Computed values

PET-OMat-S (machine-learned potential) predicts that HfTiSi4 [Amm2] (+1.5% biaxial strain in the (001) plane) has a volume of 15.7 Å³/atom.
PET-OMat-S (machine-learned potential) predicts that trigonal SiGe [No. 164] (+0.8% equibiaxial strain in (11-20)) has a volume of 22.2 Å³/atom.
PET-MAD-S 1.6 (machine-learned potential) predicts that monoclinic GeSi2N4 [No. 6] has a volume of 11.0 Å³/atom.
PBEsol gives GeSi7 [R3m] (+1.6% biaxial strain in the (0001) plane) a volume of 20.8 Å³/atom.